DFT results

[LDA] CuKTe, film, in (11-20) orientation,, about 11 Å thick, orientation given in the ordered crystal's axes, with rubidium in place of the outermost potassium: electron affinity χ = 2.38 eV
[r2SCAN] Ni7Ta (Fm-3m), neutral Ni_Ta center, 32-site supercell: largest atomic spin magnetic moment = 0.958 μ_B
[HSE06] Al2GaInP4 (P2221), Se_P center (next to 4 Al), 1 in every 16 substituted (remark: doubtful: it includes the strain energy of another functional's geometry): substitution energy = 0.83 eV
[PET-OMat-S (machine-learned potential)] In3GaN4 (P-4m2), neutral N interstitial, 32-atom cell, from the pure elements: formation energy = 3.28 eV
[rev-vdW-DF2] Al2GeLa8 (C2/m), (100)-oriented surface, 8.8 Å thick layer: work function = 2.99 eV
[HSE06] MoPtPdNi (P4mm): density of states within about 0.4 eV of the Fermi energy = 0.519 states/eV per atom
[HSE06] beta-CuPd, Si_Cu center, 6.25% Si-doped: density of states within about 0.4 eV of the Fermi energy = 0.214 states/eV per atom
[PET-OMAD-S (machine-learned potential)] HfRuSi (Pnma): cell volume per atom = 15.5 Å³ per atom
[r2SCAN] Al3CuTi2 (P3m1): formation energy per atom = -0.16 eV/atom
[r2SCAN+D3(BJ)-ATM] Ga3In3N8Sc2 (Cm), neutral V_Ga center (site 3 of 3), 32-atom host supercell, chemical potentials taken from the elemental phases (remark: doubtful: the cell, or its vacuum, may be too small for this result): formation energy = 6.85 eV
[PBEsol] Al2Ga3Sr3 (P21/m), neutral V_Al center, 32-atom host supercell, chemical potentials taken from the elemental phases: formation energy = 1.48 eV
[PBEsol] Bi2O9Si3 (P63/m), W_Si center, 1 in every 6 substituted: net spin magnetisation per cell = 2 μ_B